Computed values

Q: What does WC give for the (110) surface of Mg5Hf3 (P4/mmm) (11.0 Å film)?
A: The density of states N(E) averaged over approximately EF ± 0.2 eV is 0.767 states/eV per atom.

Task: estimate the vdW-DF-C09 result for the (110) surface of Rh2NiGe (Fm-3m) (4.2 Å film).
Answer: density of states N(E) averaged over approximately EF ± 0.2 eV 1.445 states/eV per atom and maximum site-projected spin moment 0.809 μ_B

Q: What does PBEsol give for a (001) thin film of TcSr2O4 (t ≈ 13 Å, outermost Sr atoms replaced with Pb)?
A: The density of states N(E) averaged over approximately EF ± 0.2 eV is 0.350 states/eV per atom.

Task: estimate the LDA result for a (010)-oriented AlCu2Pt surface (#12) (slab thickness = 6.9 Å) (remark: doubtful).
Answer: density of states N(E) averaged over approximately EF ± 0.2 eV 0.391 states/eV per atom

Task: estimate the HSE06 result for a (110)-oriented Ag5Ti2 surface (#139) (slab thickness = 8.2 Å).
Answer: density of states N(E) averaged over approximately EF ± 0.2 eV 0.514 states/eV per atom

Task: estimate the r2SCAN+D3(BJ)+SOC result for the (001) surface of HfZr2C3 (I4/mmm) (13.9 Å film).
Answer: density of states N(E) averaged over approximately EF ± 0.2 eV 0.122 states/eV per atom

Task: estimate the LDA result for a (11-20)-oriented Zn2AgSc4Mg surface (#166) (slab thickness = 9.6 Å).
Answer: density of states N(E) averaged over approximately EF ± 0.2 eV 1.208 states/eV per atom

Task: estimate the PBEsol result for a (110) film of IrCoAl2 (about 10 Å thick).
Answer: density of states N(E) averaged over approximately EF ± 0.2 eV 0.468 states/eV per atom and maximum site-projected spin moment 0.000 μ_B

Q: What does PBEsol give for a (110)-oriented Ti4HfN5 surface (#139) (slab thickness = 6.4 Å)?
A: The density of states N(E) averaged over approximately EF ± 0.2 eV is 0.395 states/eV per atom.

Task: estimate the HSE06 result for the (11-20) surface of Au4In3Sb3 (P3m1) (4.6 Å film).
Answer: density of states N(E) averaged over approximately EF ± 0.2 eV 0.403 states/eV per atom

Task: estimate the r2SCAN result for the (100) surface of Pd3In (Pmmn) (4.6 Å film).
Answer: density of states N(E) averaged over approximately EF ± 0.2 eV 0.538 states/eV per atom

Task: estimate the PBEsol result for Pd2Te3 (P-3m1).
Answer: density of states N(E) averaged over approximately EF ± 0.2 eV 0.524 states/eV per atom

Task: estimate the r2SCAN result for Pb8Te (#139).
Answer: density of states N(E) averaged over approximately EF ± 0.2 eV 0.564 states/eV per atom

Task: estimate the LDA result for a (110)-oriented Ru3Ti5 surface (#123) (slab thickness = 6.5 Å).
Answer: density of states N(E) averaged over approximately EF ± 0.2 eV 0.896 states/eV per atom

Q: What does PBEsol give for SnAu9 (#12)?
A: The density of states N(E) averaged over approximately EF ± 0.2 eV is 0.300 states/eV per atom, the GH is 16.90 GPa, the E_Hill is 48.90 GPa, the Poisson's ratio (Voigt–Reuss–Hill average) is 0.447, the longitudinal sound speed in the polycrystalline material is 3.143 km s⁻¹ and the transverse wave speed cT in a polycrystalline solid is 0.972 km s⁻¹.

Q: What does r2SCAN+SOC give for RuLaSi2 (#11)?
A: The density of states N(E) averaged over approximately EF ± 0.2 eV is 0.387 states/eV per atom.

Q: What does PBEsol give for the (110) surface of TiTaMoAl (P4mm) (4.6 Å film)?
A: The density of states N(E) averaged over approximately EF ± 0.2 eV is 1.200 states/eV per atom.

Q: What does r2SCAN give for a (110)-oriented B2 PtSc surface (#221) (slab thickness = 13.8 Å)?
A: The density of states N(E) averaged over approximately EF ± 0.2 eV is 0.581 states/eV per atom.

Task: estimate the r2SCAN+SOC result for a 2D sheet of NbTe5 (#63) (layer count 1).
Answer: density of states N(E) averaged over approximately EF ± 0.2 eV 0.399 states/eV per atom

Task: estimate the r2SCAN result for a (0001)-oriented CuAg8 surface (#148) (slab thickness = 6.9 Å) (remark: doubtful).
Answer: density of states N(E) averaged over approximately EF ± 0.2 eV 0.259 states/eV per atom

Task: estimate the HSE06 result for a (111) film of CoPt3 (about 11 Å thick, with Ti for the outermost Co).
Answer: density of states N(E) averaged over approximately EF ± 0.2 eV 0.559 states/eV per atom, spin polarization P close to the Fermi level 13.31 % and maximum site-projected spin moment 2.533 μ_B

Q: What does HSE06 give for a (100)-oriented Sn2In2Ag surface (#107) (slab thickness = 13.0 Å)?
A: The density of states N(E) averaged over approximately EF ± 0.2 eV is 0.394 states/eV per atom.

Q: What does HSE06 give for the (100) surface of Nb3N (Pnma) (13.7 Å film)?
A: The density of states N(E) averaged over approximately EF ± 0.2 eV is 0.369 states/eV per atom.

Task: estimate the PBEsol result for Hf2AsP (#194).
Answer: density of states N(E) averaged over approximately EF ± 0.2 eV 0.227 states/eV per atom, GH 85.72 GPa, E_Hill 215.3 GPa, C11 218.5 GPa, C12 99.83 GPa and C13 109.2 GPa

Task: estimate the r2SCAN result for a (11-20)-oriented In2Cu2AgNi surface (#156) (slab thickness = 4.4 Å) (remark: doubtful).
Answer: density of states N(E) averaged over approximately EF ± 0.2 eV 0.410 states/eV per atom

Q: What does PBEsol give for a (101)-oriented Pt2Rh4Sc2B surface (#139) (slab thickness = 9.2 Å)?
A: The density of states N(E) averaged over approximately EF ± 0.2 eV is 1.046 states/eV per atom.

Task: estimate the r2SCAN result for a (110) thin film of In3Hf5 (thickness ≈ 11 Å, indexed as {100} in the underlying cubic cell, Mg substituted for the outermost In).
Answer: density of states N(E) averaged over approximately EF ± 0.2 eV 1.111 states/eV per atom

Task: estimate the LDA (VWN) result for the (001) surface of B19 WIr (Pmma) (9.6 Å film).
Answer: density of states N(E) averaged over approximately EF ± 0.2 eV 0.860 states/eV per atom

Task: estimate the LDA result for a (11-20)-oriented Zr2HfN surface (#166) (slab thickness = 8.0 Å).
Answer: density of states N(E) averaged over approximately EF ± 0.2 eV 1.154 states/eV per atom

Task: estimate the PBEsol result for the (100) surface of HfMn2P2 (I4/mmm) (7.6 Å film).
Answer: density of states N(E) averaged over approximately EF ± 0.2 eV 0.903 states/eV per atom, spin polarization P close to the Fermi level -26.03 % and maximum site-projected spin moment 1.830 μ_B

Q: What does mBEEF give for the (0001) surface of MgCu2Zn4 (R-3m) (6.2 Å film) (remark: doubtful)?
A: The density of states N(E) averaged over approximately EF ± 0.2 eV is 0.385 states/eV per atom.

Q: What does LDA give for a (010)-oriented Y5S6 surface (#12) (slab thickness = 5.8 Å) (remark: doubtful: the average over energy may be far from the value at the Fermi level itself, and can even change the other way)?
A: The density of states N(E) averaged over approximately EF ± 0.2 eV is 0.466 states/eV per atom.